Simulation summary

[r2SCAN molecular dynamics] pristine W(100), one impact of a neutral 15 eV He atom, 0° off-normal, 0 K slab, initial line of flight 0.90 Å from W in the top layer and 1.31 Å from W at z = 1.5 Å, depth z positive into the slab from the outermost host atom (remark: one trajectory, not a mean): nearest-neighbor distance of the projectile at t = 0.5 fs = 3.49 Å, nearest-neighbor distance of the projectile at t = 2.9 fs = 2.87 Å, nearest-neighbor distance of the projectile at t = 5.3 fs = 2.26 Å, nearest-neighbor distance of the projectile at t = 7.8 fs = 1.68 Å, nearest-neighbor distance of the projectile at t = 10.6 fs = 1.24 Å, nearest-neighbor distance of the projectile at t = 11.2 fs = 1.22 Å
[r2SCAN molecular dynamics] pristine Pt(111), one impact of a neutral 6.8 eV Xe atom, polar angle of incidence 30°, impact parameters of 1.11 Å and 1.77 Å with respect to two first-layer Pt atoms, surface temperature 0 K, depth counted downward from the top host atom (remark: one trajectory, not a mean): nearest-neighbor distance of the projectile at t = 159.7 fs = 2.74 Å, nearest-neighbor distance of the projectile at t = 201.7 fs = 3.18 Å, nearest-neighbor distance of the projectile at t = 237.7 fs = 3.48 Å, nearest-neighbor distance of the projectile at t = 309.7 fs = 4.21 Å, nearest-neighbor distance of the projectile at t = 345.7 fs = 4.63 Å
[r2SCAN molecular dynamics] Si(100)-(2×1), with one Cl on each dimer atom, one impact of a neutral 35 eV Ar atom, incident along the normal, on a line that passes 1.91 Å from Si 1.2 Å below the top and 0.14 Å from Si 2.5 Å below the top, slab at 0 K, depths below the host's highest atom, negative above it (remark: one trajectory, not a mean): nearest-neighbor distance of the projectile at t = 1 fs = 3.69 Å, nearest-neighbor distance of the projectile at t = 6 fs = 3.26 Å, nearest-neighbor distance of the projectile at t = 11 fs = 2.91 Å, nearest-neighbor distance of the projectile at t = 16.1 fs = 2.69 Å, nearest-neighbor distance of the projectile at t = 21.2 fs = 2.62 Å, nearest-neighbor distance of the projectile at t = 26.3 fs = 2.74 Å